Calculated properties

Formula	Symmetry	Case	Theory	Result
YAgSe2	P3m1	on the lattice of YAgS2	HSE06+BSE	n at 589 nm including e–h interaction 3.226
Sn<sub>3</sub>Si<sub>4</sub>C<sub>3</sub>	R3m	-	LDA	E<sub>form</sub> 0.63 eV per atom
Hg<sub>4</sub>S<sub>2</sub>SeTe	I-4	-	Stillinger-Weber (force field)	elastic stiffness constant C<sub>44</sub> 24.00 GPa; polycrystalline Poisson's ratio ν (Hill average) 0.344; isotropic aggregate V<sub>P</sub> 3.215 km/s; polycrystalline transverse sound velocity 1.569 km/s; Debye temperature (elastic) 173.2 K
barium hafnium palladium oxide (Ba<sub>2</sub>HfPdO<sub>6</sub>)	Fm-3m	-	r2SCAN	E<sub>form</sub> -2.71 eV per atom
barium gold arsenide (BaAuAs)	P-6m2	-	optB88-vdW	cell volume per atom 28.3 Å³ per atom
potassium silver yttrium iodide (K<sub>2</sub>AgYI<sub>6</sub>)	R3	-	r2SCAN	cell volume per atom 41.6 Å³ per atom
Ag3VTe4	P-43m	-	HSE06	lowest zone-centre optic mode frequency (negative when imaginary) 34.03 1/cm
intermetallic Pt<sub>3</sub>Hg<sub>2</sub>	P-3m1	-	SevenNet-l3i5 (machine-learned potential)	lowest zone-centre optic mode frequency (negative when imaginary) 23.04 1/cm